Simulation summary

| crystal | space group | theory | result | experiment |
|---|---|---|---|---|
| Cs2YbCdF6 | Fm-3m | HSE | calculated smallest valence-to-conduction band separation at the same k-point 0.76 eV | - |
| triclinic AlLi₂K₃Ge₂S₈ | P1, #1 | HSE | calculated smallest valence-to-conduction band separation at the same k-point 4.20 eV | - |
| tetragonal Mn₄La₂BaAs₄O₂ | I4/mmm, #139 | HSE | calculated smallest valence-to-conduction band separation at the same k-point 1.39 eV | - |
| ScGeSe3 | R-3 | HSE | calculated smallest valence-to-conduction band separation at the same k-point 2.01 eV | - |
| triclinic Ba₂Te₇O₁₆ | P1, #1 | HSE | calculated smallest valence-to-conduction band separation at the same k-point 3.38 eV; ρ_calc 4.85 g cm⁻³ | - |
| RbAgCdTe2 | I-4m2 | HSE06+D3 | calculated smallest valence-to-conduction band separation at the same k-point 1.91 eV; calculated electronic band gap E_g with SOC included 1.59 eV; ρ_calc 6.20 g cm⁻³; decomposition energy (negative if stable) -22 meV per atom | - |
| HgCdAs2P2 | C2221 | HSE | calculated smallest valence-to-conduction band separation at the same k-point 0.83 eV | - |
| rhombohedral N₃H₁₂Pb₃BiTe₄F₄ | R3m, #160 | HSE | calculated smallest valence-to-conduction band separation at the same k-point 1.49 eV | - |
| monoclinic GaS | C2/m, #12 | HSE06+D3 | calculated smallest valence-to-conduction band separation at the same k-point 3.00 eV; ρ_calc 3.98 g cm⁻³ | GaS (P63/mmc): density = 3.86 g/cm³ (298 K); GaS (phase not stated): smallest direct gap = 3.05 eV (single crystal, 77 K) |
| AgGaSnSiP4 | I-4 | HSE | calculated smallest valence-to-conduction band separation at the same k-point 1.07 eV; calculated electronic band gap E_g with SOC included 1.01 eV | - |
| monoclinic In₂MgCu₂S₅ | Cm, #8 | HSE | calculated smallest valence-to-conduction band separation at the same k-point 1.30 eV; ρ_calc 4.12 g cm⁻³; decomposition energy (negative if stable) 19 meV per atom | - |
| tetragonal AlCu₂LaTe₄ | I4̄2m, #121 | HSE06+D3 | calculated smallest valence-to-conduction band separation at the same k-point 0.33 eV; ρ_calc 6.46 g cm⁻³ | - |